Simulation summary

Calculations on TS(MoI4 + SiHCl3 → Mo(SiCl3)I3 + HI, gas-phase silylation) (triplet path) with ωB97X-V yield a breaking Mo–I bond length of 2.88 Å, a bond order (Mayer) of the Mo–I bond undergoing cleavage of 0.76, a breaking H–Si bond length of 1.91 Å, a bond order (Mayer) of the H–Si bond undergoing cleavage of 0.19, a bond-forming Mo···Si distance of 2.68 Å and a Mayer bond index for the forming Mo-Si bond of 0.71.